Within DFT-LDA, Cr substituting for W in NbWS2Se2 (P3m1) (1 in 4) (remark: doubtful) is found to have a near-Fermi-level density of states (DOS, window half-width ≈ 0.4 eV) of 0.395 states/eV per atom.

Within GGA-PBE, WReCo2P2 (Pmn21) is found to have a near-Fermi-level density of states (DOS, window half-width ≈ 0.4 eV) of 0.701 states/eV per atom.

Hf-site Pb (Pb_Hf) in AlB2-type hafnium diboride (P6/mmm) (doped with 25% lead) was studied in GGA-PBE, where its near-Fermi-level density of states (DOS, window half-width ≈ 0.4 eV) equals 0.153 states/eV per atom.

Within LAK, Zn-site Mg (Mg_Zn) in ZnAl2 (P-3m1) (-3% biaxial strain in the (0001) plane (cubic {111}), 1 in 9 substituted) (remark: doubtful) is found to have a near-Fermi-level density of states (DOS, window half-width ≈ 0.4 eV) of 0.304 states/eV per atom.

Within PW91, a neutral P-on-Mo antisite in MoP (P3m1) (36-atom cell) is found to have a near-Fermi-level density of states (DOS, window half-width ≈ 0.4 eV) of 0.423 states/eV per atom.

Ni-site Au (Au_Ni) in CoNi2Al3 (P-3m1) (doped with 16.7% gold) was studied in GGA-PBEsol, where its near-Fermi-level density of states (DOS, window half-width ≈ 0.4 eV) equals 0.572 states/eV per atom.

Pd-site Co (Co_Pd) in pyrite-type palladium diselenide (substituted fraction x = 1/8) was studied in GGA-PBE, where its near-Fermi-level density of states (DOS, window half-width ≈ 0.4 eV) equals 0.581 states/eV per atom.

A neutral interstitial H atom (H_i) in Au3Ag (C2/m) (36-site supercell) was studied in PBE+D3(BJ), where its near-Fermi-level density of states (DOS, window half-width ≈ 0.4 eV) equals 0.262 states/eV per atom.

Within GGA-PBEsol, Mg2ZnSi2GeP6 (Cm) (remark: doubtful: the average over energy may be far from the value at the Fermi level itself, and can even change the other way) is found to have a near-Fermi-level density of states (DOS, window half-width ≈ 0.4 eV) of 0.247 states/eV per atom.

A neutral Sb-site vacancy (V_Sb) in NiSbSe (P213) (24-site supercell) was studied in GGA-PBEsol, where its near-Fermi-level density of states (DOS, window half-width ≈ 0.4 eV) equals 0.526 states/eV per atom.

Within revPBE, As-site Ge (Ge_As) in Ga4AsBi3 (Amm2) (substituted fraction x = 1/4) is found to have a near-Fermi-level density of states (DOS, window half-width ≈ 0.4 eV) of 0.167 states/eV per atom.

Within rev-vdW-DF2, a neutral vanadium antisite on the Te site (next to 3 Mo) in MoVTe4 (P-6m2) (24-site supercell) is found to have a near-Fermi-level density of states (DOS, window half-width ≈ 0.4 eV) of 0.483 states/eV per atom, a spin polarization near EF of -11.63 %, a net μ_spin per cell of 3.186 Bohr magnetons and a maximum spin magnetic moment on a single atom of 0.801 Bohr magnetons.

Within r²SCAN, VTa2NbC4 (Pmm2) is found to have a near-Fermi-level density of states (DOS, window half-width ≈ 0.4 eV) of 0.411 states/eV per atom.

Within GFN1-xTB (tight binding), S-site Te (Te_S) in a sheet of NbS2 (niobium disulfide) (substituted fraction x = 1/24) is found to have a near-Fermi-level density of states (DOS, window half-width ≈ 0.4 eV) of 0.743 states/eV per atom.

Within GGA-PBE, a neutral As self-interstitial (As_i) in PdAs2 (palladium diarsenide) (I4/mmm) (27-site supercell) is found to have a near-Fermi-level density of states (DOS, window half-width ≈ 0.4 eV) of 0.392 states/eV per atom.

Within WC, Ag-site Pt (Pt_Ag) (site 3 of 4) in AuAg9In2 (P4/mmm) (doped with 5.56% platinum) (remark: doubtful) is found to have a near-Fermi-level density of states (DOS, window half-width ≈ 0.4 eV) of 0.277 states/eV per atom.

LiAlGe (F-43m) was studied in r2SCAN+rVV10, where its near-Fermi-level density of states (DOS, window half-width ≈ 0.4 eV) equals 0.023 states/eV per atom.

Within GGA-PBE, Sc-site Mg (Mg_Sc) in ScNb3Re2 (Cm) (substituted fraction x = 1/6) is found to have a near-Fermi-level density of states (DOS, window half-width ≈ 0.4 eV) of 0.584 states/eV per atom.

Within GGA-PBE, CoPtRhCuAl8 (Cmmm) is found to have a near-Fermi-level density of states (DOS, window half-width ≈ 0.4 eV) of 0.422 states/eV per atom.

HfTi4C2N3 (Cm) was studied in GGA-PBE, where its near-Fermi-level density of states (DOS, window half-width ≈ 0.4 eV) equals 0.332 states/eV per atom.

Within DFT-LDA, Pt-site Au (Au_Pt) in FeCoPtNi (Pmmm) (12.5% Au-doped, -1% (001) epitaxial strain ({001} in tetragonal indexing)) is found to have a near-Fermi-level density of states (DOS, window half-width ≈ 0.4 eV) of 0.911 states/eV per atom, a spin polarization near EF of -45.44 %, a net μ_spin per cell of 43.81 Bohr magnetons and a maximum spin magnetic moment on a single atom of 2.893 Bohr magnetons.

A neutral Ru antisite on the Ni site (Ru_Ni) in RuNi2AgAl4 (R-3m) (32-site supercell) was studied in rSCAN, where its near-Fermi-level density of states (DOS, window half-width ≈ 0.4 eV) equals 0.322 states/eV per atom.

Within GGA-PBEsol, Au2PdBi (P4/mmm) is found to have a near-Fermi-level density of states (DOS, window half-width ≈ 0.4 eV) of 0.395 states/eV per atom.

A neutral C vacancy in Ta4GeC3 (P-43m) (64-atom cell) was studied in DFT-LDA, where its near-Fermi-level density of states (DOS, window half-width ≈ 0.4 eV) equals 0.453 states/eV per atom.